Calculated properties

Formula  Case  Theory  Remark  Result
Ti at the symmetric [1-210] tilt grain boundary with (10-13) boundary plane in hcp Ru  substituting for Ru 2.3 Å from the boundary plane, one solute atom per 0.67 nm²  r2SCAN  this method missed its lab check  solute segregation energy, referenced to a substitutional site in bulk Ru (negative values favour segregation) -0.10 eV
Mn at the coincidence interface of Ru(0001) with β-Si3N4(0001)  substituting on the most open Ru site, one solute atom per 1.58 nm², matched at 25:3 surface cells, rotated by 30°, Si3N4 strained by 2.6% and 2.6%  r2SCAN  not checked against measurements; an idealized interface, with no sites tried inside the Si3N4  solute segregation energy, referenced to a substitutional site in bulk Ru (negative values favour segregation) -0.75 eV
Cu segregated to the coincidence interface between Ru(0001) and O-terminated alpha-quartz SiO2(0001)  one solute atom per 0.82 nm², matched at 13:4 surface cells, rotated by 13.9°, SiO2 strained by -0.9% and -0.9%  RPBE  not checked against measurements; an idealized interface, with no sites tried inside the SiO2  lowest segregation energy, referenced to a substitutional site in bulk Ru (negative values favour segregation) -0.85 eV
Ta at the coincidence interface of Ru(0001) with Ta-terminated WC-type TaN(0001)  substituting on the most open Ru site, one solute atom per 1.01 nm², matched at 16:13 surface cells, rotated by 13.9°, TaN strained by 2.2% and 2.2%  r2SCAN  not checked against measurements; an idealized interface, with no sites tried inside the TaN  solute segregation energy, referenced to a substitutional site in bulk Ru (negative values favour segregation) 0.16 eV